DFT results

[r2SCAN+rVV10] isolated Rh adatom on H-passivated Si(111) with one H per top-layer Si atom: shortest distance to an H atom at the transition state of the lowest-barrier hop = 1.80 angstrom, perpendicular height at the transition state for the most favourable hop, referenced to the clean surface's highest atom = -0.43 angstrom, magnitude of the adatom's Hirshfeld magnetic moment (spin only) at the easiest hop's transition state = 0.62 μ_B
[r2SCAN+rVV10] a single Al adatom on Ru(0001), with a full layer of H in fcc hollows: shortest interatomic distance to H at the equilibrium adsorption site (lowest in energy) = 1.96 angstrom, height above the topmost atom of the clean surface at the most stable adsorption site = 1.06 angstrom, Bader partial charge at the energetically preferred site = 1.29 e, absolute Hirshfeld spin moment of the adatom at its most stable site = 0.47 μ_B
[r2SCAN+rVV10] single Ir adatom on 4H-SiC(0001), with one H on each top Si atom: shortest distance to an H atom at the transition state of the lowest-barrier hop = 1.59 angstrom, perpendicular height at the transition state for the most favourable hop, referenced to the clean surface's highest atom = 0.52 angstrom, atoms-in-molecules (AIM) charge at the saddle point of the minimum-barrier hop = -0.49 e, magnitude of the adatom's Hirshfeld magnetic moment (spin only) at the easiest hop's transition state = 0.88 μ_B